compound; symmetry; case; method; remark; result
3C-SiC (F-43m) with As on 3.12% of the C sites (1.5×10²¹ cm⁻³); -; periodic array of neutral dopants, at the undoped r2SCAN lattice, no spin-orbit coupling; LAK on r²SCAN geometries; not checked against measurements; Fermi level above the conduction band edge (undoped host with as many electrons in jellium) 0.631 eV
Cu₃Sn; #194; -; LAK; not checked against measurements; "Fermi surface area summed over both spins 31.1 Å⁻²; mean Fermi velocity 10.9 ×10⁵ m/s; density of states at the Fermi level 0.251 states/(eV atom)"
As₇Re₃; #229; crystal structure from r2SCAN; r²SCAN + spin-orbit coupling + Boltzmann transport with a constant mean free path; "the same calculation in r2SCAN missed its lab check; the mean Hall coefficient's sign depends on the scattering that is assumed"; "apparent carrier density from the size of the mean Hall coefficient at 295 K 0.888 ×10²² cm⁻³; Hall mobility at 295 K per nm of mean free path 1.07 cm²/(V s)"
β-Si3N4; P63/m; C on Si's site next to C on Si's site, charge -4, C1 but nearly Cs symmetry, local vibrational mode: the highest of 5 found about its light atoms, an asymmetric N-C-C stretch; HSE06 at r²SCAN's lattice; "the structure may be metastable in r2SCAN; further local modes may be missing"; harmonic wavenumber 2276 cm-1
MoOBr₄(ads) on Si-terminated MoSi₂(112), tetragonal phase; -; -; optB88-vdW//rev-vdW-DF2; "the same calculation in rev-vdW-DF2 missed its lab check on binding energies; the surface itself rearranges; some starts fell apart, so it may be short-lived"; "harmonic free energy of adsorption at 10 Pa (200 °C) -2.16 eV; harmonic free energy of adsorption at 10 Pa (300 °C) -1.88 eV; harmonic free energy of adsorption at 10 Pa (400 °C) -1.61 eV"
GaAs (F-43m) with Cd on 6.25% of the Ga sites (1.4×10²¹ cm⁻³); -; periodic array of neutral dopants, at the undoped r2SCAN lattice, site symmetry -43m; r2SCAN; not checked against measurements; "mean nearest-neighbor distance of Cd 2.573 Å; displacement of Cd from the lattice site 0.00 Å; mean nearest-neighbor distance of the replaced atom in the undoped host 2.454 Å"
CH₄ adsorbed on the clean p(2×2) Si₀.₅Ge₀.₅(100) surface with buckled dimers; -; undissociated, 0.82 molecules/nm²; ωB97M-V//r²SCAN+rVV10; "the same calculation in r2SCAN+rVV10 missed its lab check; one random arrangement of the alloy"; adsorption energy (negative if bound) -0.24 eV
gaseous MgCpBr; -; name: bromo(cyclopentadienyl)magnesium; PBE0-D3(BJ)//ωB97X-D3(BJ); not checked against measurements; "vertical ionization energy 9.02 eV; adiabatic ionization energy 8.74 eV; adiabatic electron affinity 0.46 eV; anion vertical detachment energy 1.30 eV"
the gas-phase dissociative electron attachment e⁻ + ClF5 → ClF4⁻ + F; -; -; ωB97M-V//ωB97X-D3(BJ); not checked against measurements; thermochemical threshold energy at 0 K -3.51 eV
SiH₃OC(CH₃)(CHC(CH₃)(O))(ads) on PtSi(011) with Si surface termination (axis convention b < a < c); -; -; detailed balance with unit sticking on RPBE//rev-vdW-DF2; "the same calculation in rev-vdW-DF2 missed its lab check on binding energies; a lower, chelated state may have been missed"; "log10 of the desorption rate constant in s⁻¹ (200 °C) 8.1; log10 of the desorption rate constant in s⁻¹ (300 °C) 10.0; log10 of the desorption rate constant in s⁻¹ (400 °C) 11.3"
wz-AlN with a cation-site Y concentration of 33.3%; -; (0001) growth plane, -1% biaxial strain, disorder represented by a single quasi-random Al₃₂Y₁₆N₄₈ supercell; r²SCAN+rVV10; -; "mean Bader charge of Al 2.48 e; mean Bader charge of Y 1.95 e; mean Bader charge of N -2.31 e"
gas-phase dissociative ionization e⁻ + WF5(OEt) → WF4(OEt) + F⁺ + 2 e⁻; -; -; r²SCAN-D4//ωB97X-D3(BJ); not checked against measurements; thermochemical threshold energy at 0 K 22.85 eV
dissociative electron capture by SiH(NiPr₂) in the gas phase giving SiH + NiPr₂⁻; -; -; PBE0-D3(BJ)//ωB97X-D3(BJ); not checked against measurements; thermochemical threshold energy at 0 K 3.26 eV
gas-phase electron-impact dissociative ionization Bi(SiH₃)₂ + e⁻ → SiH₃⁺ + Bi(SiH₃) + 2e⁻; -; -; ωB97M-V//ωB97X-D3(BJ); not checked against measurements; thermochemical threshold energy at 0 K 10.01 eV
N₃Ta₄; #139; vacancy-mediated migration of Mo, ordered alloy, substitutional on the Ta site, paired with a Ta vacancy; PBEsol on r²SCAN geometries; not checked against measurements; solute-vacancy binding energy (positive if they attract) 0.05 eV
SiHI* → SiI* + H* on the Si-terminated tetragonal WSi₂(112) surface; -; -; r²SCAN+rVV10//rev-vdW-DF2; "the same calculation in rev-vdW-DF2 missed its lab check; the barrier may be too low, as DFT didn't follow the whole path"; activation barrier from the adsorbed reactant 0.65 eV